When Cs2ZnSnCl6 [Fm-3m] is calculated with HSE06, the E_form is -1.54 eV per atom. We ran LDA on In2Ga2S3Se [P3m1] and found that its E_form is -0.62 eV per atom. We ran HSE06 on CsNaCd2Sb2 [P-3m1] and found that its E_form is -0.45 eV per atom. We ran HSE06 on Ga₇NSb₆ [I4̄m2] (remark: doubtful: it includes the strain energy of another functional's geometry) and found that its E_form is -0.06 eV per atom.